formula	case	theory	remark	result
Ru(0001), with a quarter layer of O in hcp hollows (2×2)	reaction C3H9Si* → CH3* + C2H6Si* at a full inhibitor layer of (dimethylamino)trimethylsilane (bound by SiMe3(NMe2) → SiC3H9* + C2H6N*; 1.1 per nm²), 1.76 nm² cell	transition-state theory on rev-vdW-DF2//r2SCAN+rVV10	r2SCAN+rVV10 missed its lab check on layers' densities and losses; faster ways of decomposing weren't searched; the product can fall back, so it assumes a further step that takes 1 s; the products may lie far above their lowest places; with estimated vibrations	log10 of the net turnover frequency in s⁻¹ at 150 °C, neglecting competing reactions -10.0; log10 of the net turnover frequency in s⁻¹ at 250 °C, neglecting competing reactions -8.2; log10 of the net turnover frequency in s⁻¹ at 350 °C, neglecting competing reactions -7.0; log10 of the net turnover frequency in s⁻¹ at 450 °C, neglecting competing reactions -6.1
Mo(110)-(2×1)-O (0.5 ML, threefold hollow sites)	reaction RuCp2 → Ru(C5H5)* + C5H5* (RuCp2 = bis(cyclopentadienyl)ruthenium), supercell area of 1.12 nm²	optB88-vdW//r2SCAN+rVV10	r2SCAN+rVV10 missed its lab check on barriers; a higher saddle may lie on the way	activation barrier from the adsorbed state 1.13 eV; E_TS − E(separated reactants) 0.32 eV
β-Si3N4(0001) with 6.0 Cl and 6.0 NH per nm²	reaction Cl* + Hf(NMe2)4 → NMe2* + HfCl(NMe2)3 (Hf(NMe2)4 = tetrakis(dimethylamido)hafnium), 1.50 nm² cell, gas at 10 Pa	transition-state theory on ωB97M-V//r2SCAN+rVV10	r2SCAN+rVV10 missed its lab check on sticking probabilities	log10 of the net turnover frequency in s⁻¹ at 150 °C, neglecting competing reactions -23.1; log10 of the net turnover frequency in s⁻¹ at 250 °C, neglecting competing reactions -19.9; log10 of the net turnover frequency in s⁻¹ at 350 °C, neglecting competing reactions -17.8; log10 of the net turnover frequency in s⁻¹ at 450 °C, neglecting competing reactions -16.2
TiN(111) ending in a complete oxygen layer at the would-be nitrogen sites, with every third O atom bonded to H	HfCl4 adsorbed on a full inhibitor layer of 3-hexyne (bound by hexyne + H* → C6H11*; 3.1 per nm²), surface cell area 1.62 nm², p = 10 Pa	transition-state theory on optB88-vdW//r2SCAN+rVV10	not checked against measurements; with estimated vibrations	log10 of the equilibrium fractional coverage by the intact molecule at 250 °C, ignoring reactions -8.1
aminated monoclinic HfO2(001) with 3.8 × 10¹⁴ cm⁻² bridging NH2 and 3.8 × 10¹⁴ cm⁻² bridging OH	reaction O-H* + MoOCl4 → O-MoOCl3* + HCl, surface cell area 1.06 nm², p = 10 Pa	transition-state theory on r2SCAN+rVV10	this method missed its lab check on sticking probabilities; a higher saddle may lie on the way; an unconfirmed saddle; from a constrained structure, not a true saddle; the slab has a lower form; with estimated vibrations	activation energy for reaction out of the adsorbed state from the Arrhenius equation at 250 °C 0.20 eV; log10 A (s⁻¹), reaction from the adsorbed state, 250 °C 12.9; log10(k/s⁻¹) from the adsorbed state at 250 °C 10.9; log10 of the reactive sticking coefficient at 250 °C 0.0
W(110)-(2×1)-O (0.5 ML, threefold hollow sites)	reaction MoO2Cl2 → MoOCl2* + O*, supercell area of 1.13 nm²	RPBE//r2SCAN+rVV10	r2SCAN+rVV10 missed its lab check on barriers; a higher saddle may lie on the way; a structure isn't fully relaxed; the path was followed in a higher electronic state	E_TS − E(separated reactants) -0.13 eV
Co native oxide surface model: wurtzite CoO(0001), 5.7 OH/nm², all bridging	tetrakis(dimethylamido)hafnium adsorbed on a full inhibitor layer of bis(dimethylamino)dimethylsilane (bound by SiMe2(NMe2)2 + H* → SiC4H12N* + C2H7N; 2.8 per nm²), less one molecule per cell,, surface cell area 1.40 nm², p = 10 Pa	transition-state theory on rev-vdW-DF2//r2SCAN+rVV10	not checked against measurements; this method nearly closes the oxide's gap; with estimated vibrations	log10 of the equilibrium fractional coverage by the intact molecule at 250 °C, ignoring reactions -9.3
distorted bare cubic TaN(100) surface	MoO2Cl2 adsorbed on a full inhibitor layer of aniline (bound by aniline → C6H6N* + ½ H2; 3.9 per nm²), less one molecule per cell,, supercell area of 1.54 nm²	r2SCAN+rVV10	not checked against measurements; its electronic state is in doubt; the ideal slab's distortion is peculiar to this cell	molecular adsorption energy (negative if bound) -6.05 eV
hydroxylated rutile SnO2(110) surface, terminal OH density 4.7 nm⁻² and bridging OH density 4.7 nm⁻²	reaction O-H* + HfCl4 → O-HfCl3* + HCl, supercell area of 1.29 nm²	r2SCAN+rVV10	sensitive to the slab's thickness	H–Cl separation at the saddle point for the bond that forms 1.70 angstrom; Hf–O separation at the saddle point for the bond that forms 2.04 angstrom; d_TS(O–H) of the bond cleaved in the reaction 1.08 angstrom; d_TS(Hf–Cl) of the bond cleaved in the reaction 3.24 angstrom; lower bound on the magnitude of the imaginary vibrational frequency at the transition state 68 cm^-1; ZPE correction to E_TS (reference: separated reactants) -0.08 eV
dried a-SiO2 with strained, exposed Si sites and 1.4 free OH/nm²	reaction [C6H5N]H* + Hf(NMe2)4 → [C6H5N]Hf(NMe2)3* + HNMe2 (Hf(NMe2)4 = tetrakis(dimethylamido)hafnium) at a full inhibitor layer of aniline (bound by aniline → C6H6N* + H*; 1.4 per nm²), supercell area of 1.45 nm²	r2SCAN+rVV10	an unconfirmed saddle; one patch of a glass that a learned potential made; the slab has a lower form	Bader charge on the reacting H atom in the transition state 0.41 e; Bader charge on the reacting Hf atom in the transition state 2.42 e
amorphous MoO3, OH coverage 4.1 nm⁻² (native MoOx model)	(2,4-dimethylpentadienyl)(ethylcyclopentadienyl)ruthenium adsorbed, supercell area of 1.46 nm²	optB88-vdW//r2SCAN+rVV10	not checked against measurements; an electron probably moves on adsorption; its electronic state is in doubt; one patch of a glass that a learned potential made; the adsorbed molecule is an ion	molecular adsorption energy (negative if bound) -1.80 eV
amorphous Al2O3 surface with an OH density of 7.2 nm⁻²	reaction C10H23OSi* + H2 → C10H24OSi + H* at a full inhibitor layer of (dimethylamino)dimethyl(octyl)silane (bound by SiMe2(nOct)(NMe2) + H* → SiC10H23* + C2H7N; 2.7 per nm²), supercell area of 1.11 nm²	ωB97M-V//r2SCAN+rVV10	r2SCAN+rVV10 missed its lab check on layers' densities and losses; one patch of a glass that a learned potential made; the slab has a lower form	E(adsorbed products) − E(separated reactants) 1.51 eV; reaction energy from the separated reactants to the separated products 2.80 eV; by-product desorption energy 1.29 eV
bare Cu(100) surface	MoCl5 adsorbed on a full inhibitor layer of butanethiol (bound by BuSH → C4H9S* + ½ H2; 5.9 per nm²), surface cell area 1.01 nm², p = 10 Pa	transition-state theory on r2SCAN+rVV10	not checked against measurements; each molecule is taken to wait as the bound ion; the adsorbed precursor is ionized, so this holds only at about one per cell; with estimated vibrations	log10 of the equilibrium fractional coverage by the intact molecule at 400 °C, ignoring reactions -3.1
amorphous WO3 with 4.1 OH/nm² (model of the native oxide on W)	reaction Hf(NMe2)4 → HfC8H24N4(H2)* (in which the surface's O-H bond parts, with what it took from the surface in brackets; Hf(NMe2)4 = tetrakis(dimethylamido)hafnium) at a full inhibitor layer of butylphosphonic acid (bound by BuPO3H2 + OH* → PC4H10O3* + H2O; 1.4 per nm²), supercell area of 1.46 nm²	r2SCAN+rVV10	not checked against measurements; one patch of a glass that a learned potential made	E(adsorbed products) − E(separated reactants) -3.74 eV
Cu2O(100) with 5.6 bridging OH per nm² (a model of copper's native oxide), carrying the product of O-H* + RuCpEt(CO)2 → O-RuEt(CO)2* + CpH	reaction RuEt(CO)2* + H2 → RuH(CO)2* + C2H6, surface cell area 1.43 nm², p = 10 Pa	transition-state theory on HSE06-D3(BJ)//r2SCAN+rVV10	not checked against measurements; a higher saddle may lie on the way; its electronic state is in doubt; the path was followed in a higher electronic state; the precursor's own reaction is doubtful	lg(k_rev/s⁻¹), T = 250 °C 3.6
bare Co(0001) surface	reaction HfCp2Me2 → C12H15Hf* + H* (by C-H scission; HfCp2Me2 = bis(cyclopentadienyl)dimethylhafnium), surface cell area 0.84 nm², p = 10 Pa	transition-state theory on r2SCAN+rVV10	this method missed its lab check on sticking probabilities; crowded by its periodic images	activation energy for reaction out of the adsorbed state from the Arrhenius equation at 250 °C 0.13 eV; log10 A (s⁻¹), reaction from the adsorbed state, 250 °C 12.3; log10(k/s⁻¹) from the adsorbed state at 250 °C 11.1; log10 of the reactive sticking coefficient at 250 °C 0.0